First-principles data

Calculations on ZrTaSnSe6 in Cm (on the lattice of ZrTaSnS6) with r2SCAN+rVV10 yield an average nearest-neighbour interatomic distance of 2.598 Å and a ⟨d⟩ from the Se site to its 3 NNs of 2.631 Å.
With r²SCAN, we obtain for rhombohedral BaPb3 in No. 166 (+1.6% (0001) biaxial strain, out-of-plane dimension fixed) an average nearest-neighbour interatomic distance of 3.403 Å, a shortest Pb–neighbor distance in the first coordination shell of 3.199 Å and a longest Pb–neighbour distance in the first coordination sphere of 4.342 Å.
With r²SCAN, we obtain for rhombohedral Rh3Pb2S2 in No. 166 (+1.6% (0001) biaxial strain, out-of-plane dimension fixed) an average nearest-neighbour interatomic distance of 2.485 Å, a shortest Rh–neighbor distance in the first coordination shell of 2.320 Å and a longest Rh–neighbour distance in the first coordination sphere of 2.320 Å.
Calculations on monoclinic ScMnCl5 in No. 15 (90° spin-spiral state) with GGA-PBEsol yield an average nearest-neighbour interatomic distance of 2.364 Å.
Calculations on trigonal SrGaSiH in No. 156 ((10-10) biaxial strain, ε = +1.2%) with HSE (remark: doubtful: two programs disagree under PBEsol) yield an average nearest-neighbour interatomic distance of 2.111 Å, a shortest Ga–neighbor distance in the first coordination shell of 1.759 Å and a longest Ga–neighbour distance in the first coordination sphere of 1.759 Å.
Calculations on MgHf4N5 in I4/m (+1.5% uniaxial strain along [001], other dimensions held) with r²SCAN yield an average nearest-neighbour interatomic distance of 2.224 Å, a shortest Mg–neighbor distance in the first coordination shell of 2.223 Å and a longest Mg–neighbour distance in the first coordination sphere of 2.268 Å.
Calculations on monoclinic HfPt3Si4 in No. 6 (lattice parameters set to HfNi3Si4 values) with GGA-PBEsol yield an average nearest-neighbour interatomic distance of 2.340 Å and a mean first-shell distance ⟨R⟩ for the Pt site of 2.422 Å.
With r2SCAN+D3(BJ), we obtain for monoclinic C26H12Br4GaS14 in No. 11 (+1.6% (001) biaxial strain, out-of-plane dimension fixed) an average nearest-neighbour interatomic distance of 1.425 Å, a shortest Br–neighbor distance in the first coordination shell of 2.334 Å and a longest Br–neighbour distance in the first coordination sphere of 2.346 Å.
With r2SCAN+rVV10, we obtain for triclinic W2S3I2Br2 in No. 1 (remark: doubtful: the cells may differ in a second way, such as a distortion that only some of them made, so their differences needn't come from the stated change) an average nearest-neighbour interatomic distance of 2.410 Å and a ⟨d⟩ from the S site to its 2 NNs of 2.261 Å.
With r²SCAN, we obtain for cubic Cr6GaGe in No. 200 ((001) biaxial strain, ε = +2.4%) (remark: doubtful) an average nearest-neighbour interatomic distance of 2.325 Å.
Calculations on cubic Cs2InCrCl6 in No. 225 (lattice parameters set to Cs2InCrBr6 values) with HSE yield an average nearest-neighbour interatomic distance of 2.807 Å and a mean first-shell distance ⟨R⟩ for the Cl site of 2.397 Å.
Calculations on hexagonal SrTa4O11 in No. 182 (uniaxial [1-100] strain of +2%, laterally clamped) with r²SCAN yield an average nearest-neighbour interatomic distance of 2.013 Å, a shortest Sr–neighbor distance in the first coordination shell of 2.541 Å and a longest Sr–neighbour distance in the first coordination sphere of 2.686 Å.
Calculations on cubic CrCd3Te4 in No. 215 (lattice parameters set to CrCu3Te4 values) with GGA-PBEsol yield an average nearest-neighbour interatomic distance of 2.715 Å and a ⟨d⟩ from the Cd site to its 4 NNs of 2.688 Å.
Calculations on tetragonal Ti8Ge in No. 139 (lattice parameters set to Ti8Sn values) with r²SCAN yield an average nearest-neighbour interatomic distance of 2.888 Å and a ⟨d⟩ from the Ge site to its 12 NNs of 2.913 Å.
Calculations on monoclinic W2Ru3Ni in No. 8 (+2.4% (100) biaxial strain, out-of-plane dimension fixed) with r²SCAN yield an average nearest-neighbour interatomic distance of 2.642 Å, a shortest Ni–neighbor distance in the first coordination shell of 2.647 Å and a longest Ni–neighbour distance in the first coordination sphere of 2.821 Å.
With HSE, we obtain for monoclinic Cd4Zn2S3Te3 in No. 8 (+1% (001) biaxial strain, out-of-plane dimension fixed) an average nearest-neighbour interatomic distance of 2.558 Å, a shortest S–neighbor distance in the first coordination shell of 2.445 Å and a longest S–neighbour distance in the first coordination sphere of 2.613 Å.
With GGA-PBEsol, we obtain for orthorhombic OsIn2 in No. 70 an average nearest-neighbour interatomic distance of 2.786 Å, a length of lattice vector a of 5.162 Å, a unit cell dimension b of 8.840 Å, a lattice parameter c of 9.497 Å and a ⟨d⟩ from the In site to its 10 NNs of 2.903 Å.
Calculations on C18H12N4 in P-1 (+3% biaxial strain in the (001) plane, other dimensions held) with HSE06+D3 yield an average nearest-neighbour interatomic distance of 1.141 Å, a shortest H–neighbor distance in the first coordination shell of 1.083 Å and a longest H–neighbour distance in the first coordination sphere of 1.095 Å.
With GGA-PBEsol, we obtain for AgCoS2 in P63/mmc (on the lattice of AgMnS2) an average nearest-neighbour interatomic distance of 2.284 Å and a ⟨d⟩ from the Co site to its 6 NNs of 2.219 Å.
Calculations on tetragonal In4MnPd5 in No. 123 (lattice parameters set to Mg4MnPd5 values) with r²SCAN yield an average nearest-neighbour interatomic distance of 2.717 Å and a mean first-shell distance ⟨R⟩ for the In site of 2.889 Å.
Calculations on trigonal TiMo2Se6 in No. 156 (sheared by +5.4% between the [1-100] and [11-20] axes) with r2SCAN+D3(BJ) yield an average nearest-neighbour interatomic distance of 2.518 Å, a shortest Se–neighbor distance in the first coordination shell of 2.514 Å and a longest Se–neighbour distance in the first coordination sphere of 2.561 Å.
Calculations on Cd2MgWO6 in P21/c (on the lattice of Ca2MgWO6) with r²SCAN yield an average nearest-neighbour interatomic distance of 2.018 Å and a ⟨d⟩ from the Cd site to its 8 NNs of 2.494 Å.
Calculations on rhombohedral Sb8S9 in No. 166 (uniaxial [1-100] strain of -2.4%, laterally clamped) with r2SCAN+D3(BJ) yield an average nearest-neighbour interatomic distance of 2.695 Å, a shortest S–neighbor distance in the first coordination shell of 2.622 Å and a longest S–neighbour distance in the first coordination sphere of 2.878 Å.
Calculations on Rh2O3(II)-type diiron trioxide (uniaxial [100] strain of +1%, laterally clamped) with r²SCAN yield an average nearest-neighbour interatomic distance of 1.979 Å, a shortest Fe–neighbor distance in the first coordination shell of 1.978 Å and a longest Fe–neighbour distance in the first coordination sphere of 2.186 Å.
Calculations on monoclinic C7H4Br2O in No. 4 (lattice parameters set to C7H4Cl2O values) with HSE06+D3 yield an average nearest-neighbour interatomic distance of 1.273 Å and a mean first-shell distance ⟨R⟩ for the Br site of 1.874 Å.
With GGA-PBEsol, we obtain for Pb3Zn3S2Se4 in P3m1 (on the lattice of Hg3Zn3S2Se4) an average nearest-neighbour interatomic distance of 2.479 Å and a ⟨d⟩ from the Pb site to its 4 NNs of 2.696 Å.
With r²SCAN, we obtain for orthorhombic La2Ti2HfZrPt4 in No. 21 (lattice parameters set to La2Sc2HfZrPt4 values) an average nearest-neighbour interatomic distance of 2.827 Å and a ⟨d⟩ from the Ti site to its 4 NNs of 2.662 Å.
With HSE06+D3, we obtain for HfTiS3Se in Cm (+3.6% shear strain between [001] and [010]) an average nearest-neighbour interatomic distance of 2.456 Å, a shortest Ti–neighbor distance in the first coordination shell of 2.425 Å and a longest Ti–neighbour distance in the first coordination sphere of 2.595 Å.
Calculations on Y3TaO7 in Cmcm (+2.25% shear strain between [001] and [100]) with HSE yield an average nearest-neighbour interatomic distance of 2.085 Å, a shortest O–neighbor distance in the first coordination shell of 1.967 Å and a longest O–neighbour distance in the first coordination sphere of 2.359 Å.
Calculations on orthorhombic BaSr2Cu4 in No. 71 (lattice parameters set to BaSr2Ag4 values) with r²SCAN yield an average nearest-neighbour interatomic distance of 2.879 Å and a mean first-shell distance ⟨R⟩ for the Cu site of 2.637 Å.
With GGA-PBEsol, we obtain for Pb3ZnSTe3 in R3m (on the lattice of Hg3ZnSTe3) an average nearest-neighbour interatomic distance of 2.578 Å and a ⟨d⟩ from the Pb site to its 4 NNs of 2.899 Å.
Calculations on orthorhombic Zr3AlN in No. 63 (+1.6% (010) biaxial strain, out-of-plane dimension fixed) with r²SCAN yield an average nearest-neighbour interatomic distance of 2.418 Å, a shortest N–neighbor distance in the first coordination shell of 2.280 Å and a longest N–neighbour distance in the first coordination sphere of 2.340 Å.